TiSi (titanium monosilicide) in Pnma, vacancy-mediated migration of Rh, Si-site substitution plus Si vacancy, b < c < a cell convention / r²SCAN / Q_Bader(Rh), lowest-energy state: -1.93 e / local magnetic moment on Rh in the most stable configuration: 0 μ_B / defect relaxation volume in the ground state: 1.4 Å3 / closest Rh-Si contact in the lowest-energy structure: 2.40 Å / closest Rh-Ti contact in the lowest-energy structure: 2.46 Å
an extra Rh atom in amorphous GeSe, charge -1, mean over cells' lowest sites / r²SCAN (remark: a learned potential made the glass; charge or spin leaves the guest in some cells) / QTAIM charge of Rh: -0.20 e / total magnetic moment: 1 μ_B
Ta₅N₆ (tantalum nitride) in P6₃/mcm, Rh interstitial / r²SCAN / q_Bader(Rh): 0.06 e / magnetic moment on the Rh atom: 0 μ_B / Ω_rel: 11.4 Å3 / minimum Rh-N distance: 1.94 Å
pristine Rh(111), surface Rh atom (bonded to 9 Rh, and to Cl and W of the adsorbate; 0.1 Å above the adsorbate-free surface's top heavy atom; one of 2 alike) beside the adsorbed product of the step WCl4* → WCl3* + Cl* (earlier: WCl5 dissociates at its bond to Cl), 1.01 nm⁻² coverage / r2SCAN on r2SCAN+rVV10 geometries (remark: the product may have lower forms) / ground-state Bader charge of Rh: 0.01 e / Q_Bader of Rh (final state, incl. core-hole charge): -0.10 e / difference between the highest and lowest initial-state Rh 3d5/2 shifts of like atoms: 0.17 eV
WC (tungsten monocarbide) in P6̄m2, vacancy-mediated migration of Rh, occupying the C lattice site, associated with a missing C atom / r²SCAN / Q_Bader(Rh), lowest-energy state: -0.64 e / local magnetic moment on Rh in the most stable configuration: 0 μ_B / defect relaxation volume in the ground state: 11.2 Å3 / closest Rh-W contact in the lowest-energy structure: 2.36 Å / closest Rh-C contact in the lowest-energy structure: 2.41 Å